Computed values

## BiOI, sheet, +3% uniaxial strain along a shortest lattice vector
LDA results
CBM depth below vacuum: 5.0 eV

## SnTe$_2$ in Fd$\bar{3}$m, under biaxial strain of -1.5% in the (001) plane
PET-MAD-S 1.6 (machine-learned potential) results
strain energy: 2.091 meV per atom
mean in-plane stress (negative in compression): -0.653 GPa

## ordered Sn$_{0.5}$Si$_{0.5}$O$_2$ in P2, uniaxial ε_[010] = +2%, ε$_⊥$ = 0
r²SCAN results
mean nearest-neighbour distance: 1.713 Å
minimum distance from Si to its nearest neighbors: 1.620 Å
largest Si–ligand distance in the first coordination shell: 1.645 Å

## LiAu$_2$Sb$_2$ in I4/mmm
r2SCAN+SOC results
remark: doubtful: it includes the strain energy of another functional's geometry
formation enthalpy: -0.1 eV/atom